DFT results

intermetallic Ca₃MgNi (C2/m) by DFT-r2SCAN → magnitude of e²qQ/h at the Ni site 2.38 MHz, Ni NQR frequency ν_NQR (highest line) 1.25 MHz